MgAl2GeN4 [I-42m] was studied in DFT-r2SCAN (remark: doubtful), where its harmonic average of the effective mass of holes over crystal directions equals 0.739 m_0.
Within PET-OMAD-S (machine-learned potential), Sc4CSeS2 [Cccm] is found to have a transverse elastic wave velocity in the polycrystal of 4.026 km/s and a Debye temperature derived from elastic moduli of 519.8 K.
In2Ga4Te5Se [Cm] (+3% biaxial strain in the (010) plane) was studied in OFR2, where its theoretical minimum direct band gap equals 1.065 eV.
Nb4C3P [R-3m] was studied in WC, where its density of states within about 0.2 eV of the Fermi energy equals 0.438 states/eV per atom.
InBiSb2S3Te3 [Cm] (Cm order with 67% unlike pairs) was studied in DFT (LDA) (remark: doubtful: it includes the strain energy of another functional's geometry), where its heat of formation equals -0.26 eV atom⁻¹.
Ba2CuFeO3S [P4/nmm] was studied in DFT-PBEsol, where its atomic volume equals 15.9 Å^3/atom.
V3Co [Pm-3n] (+3% uniaxial strain along [110], other dimensions held) was studied in MEAM (force field), where its E_strain equals 8.978 meV atom⁻¹ and its applied uniaxial stress (σ > 0 for tension) equals 7.263 GPa.
Within DFT-r2SCAN, ZnPbH6 [R-3m] is found to have a heat of formation of 0.60 eV atom⁻¹.
In4Ga2AlP7 [R3m] (+1% uniaxial strain along [1-100]) was studied in DFT-HSE06, where its theoretical minimum direct band gap equals 1.522 eV.
Within TPSS, Pb3Au2Hg2Sb4 [P-3m1] (remark: doubtful: the average over energy may be far from the value at the Fermi level itself, and can even change the other way) is found to have a density of states within about 0.4 eV of the Fermi energy of 0.367 states/eV per atom.
Within HSE06@PBE, GeClI [Pnma] is found to have a theoretical minimum direct band gap of 3.237 eV.
Within DFT-r2SCAN, CaScPd2As2 [P-3m1] is found to have an atomic volume of 19.2 Å^3/atom.
Within SevenNet-0 (machine-learned potential), CuInGaTe4 [P222] (remark: doubtful: it relaxed to a cell whose proportions differ from the given one's by over 8%; without LO-TO splitting) is found to have a highest phonon wavenumber at q = 0 (without LO–TO splitting) of 185 cm-1.
CuC2N3 [Pnma] was studied in DFT-PBEsol (remark: doubtful), where its harmonic average of the effective mass of holes over crystal directions equals 1.950 m_0.
Within MVS, BaLuCuAlO5 [P4mm] (on the lattice of BaLuCuFeO5) is found to have a reflectivity at 589 nm of 6.156 %, a RI at 589 nm of 1.633, a k at 589 nm of 0.167, a RI at 193 nm of 2.217 and a k at 193 nm of 0.374.
FeSb2O6 [P-31m] (P-31m order with 67% unlike pairs) was studied in DFT-r2SCAN, where its net magnetic moment μ equals 0.45 μ_B/atom.